DFT results

At the HSE06 on r2SCAN+rVV10 geometries level, Pca2₁ Hf₀.₅Zr₀.₅O₂ with 6.25% La on cation sites and 3.12% H on anion sites (0 GPa, one Hf₁₅Zr₁₅La₂O₆₂H₂ quasirandom supercell, spatially uniform +P to −P switching, cross-plane oxygen motion through Pbcm) shows a theoretical band gap (at the transition state) of 5.6 eV.
According to DFT-HSE06, interstitial Ga near the interface of amorphous Al2O3 on amorphous InGa3Zn2O8 (6.8 Å into the amorphous InGa3Zn2O8 from interface 1, bonded to 4 O at charge +3, bonded to 1 In + 3 O at charge +1) (remark: one site in one model; this method missed its lab check) has an isotropic Ga-69 hyperfine coupling of the atom with the most spin (charge state +2) of 1176.0 MHz.
At the r2SCAN on r2SCAN+rVV10 geometries level, a Cl atom (bonded to P; one of 3 alike) of intact adsorbed PCl3 on bare C54-TiSi2(001) (coverage 0.64 per nm²) (remark: the thin slab distorts; the surface is metastable, as it has a lower form; at best metastable, as a reacted form is lower) shows a Bader charge of Cl (ground state) of -0.55 e, a Bader charge of Cl (with the core hole, counting its charge) of 0.01 e and an adsorbate's gain of Bader electrons with the core hole (which overstates the charge transfer) of 0.79.
At the rev-vdW-DF2 level, CH₂(ads) on PF₃-precovered Ir(111) with a PF₃ areal density of 2.9 × 10^14 cm⁻² (cell cross-section 1.03 nm^2) (remark: an adsorbed state may be short-lived) shows a net Bader charge on the adsorbate of -0.19 e, a work function change on adsorption of -0.14 eV and a highest harmonic wavenumber of the adsorbate of 2982 cm-1.